Calculated properties

K2AgCoCl6 (space group P-3m1, #164)
functional: WC
harmonic mean of the directional hole effective masses: 2.669 m₀

CaBeNH (space group P3m1, #156)
functional: r2SCAN+SOC
harmonic mean of the directional hole effective masses: 0.470 m₀

ordered Sr2Cu2Te0.5S0.5Se2 (space group P-1, #2)
functional: DFT-r2SCAN
harmonic mean of the directional hole effective masses: 0.427 m₀

Ag2O3 (space group Fdd2, #43), (100) plane strained biaxially by -1%
functional: DFT-PBEsol
harmonic mean of the directional hole effective masses: 2.718 m₀
strain energy: 1.471 meV atom⁻¹
average in-plane stress (tensile positive): -1.702 GPa

GaAl5P5As (space group P3m1, #156), (0001) plane strained biaxially by -1.2%
functional: MS2
harmonic mean of the directional hole effective masses: 0.414 m₀

Sb2S2Se (space group R-3m)
functional: r2SCAN+D3(BJ)
remark: doubtful
harmonic mean of the directional hole effective masses: 0.804 m₀

ordered CdSe0.5Te0.5 (space group P-4m2, #115), uniaxial strain ∥ [100]: +2%
functional: DFT (LDA)
harmonic mean of the directional hole effective masses: 0.110 m₀
strain energy: 1.660 meV atom⁻¹
tension-positive uniaxial stress: 0.879 GPa

cubic BaTiO3 (space group Pm-3m, #221), at 16 gigapascals
functional: DFT-r2SCAN
remark: doubtful
harmonic mean of the directional hole effective masses: 1.131 m₀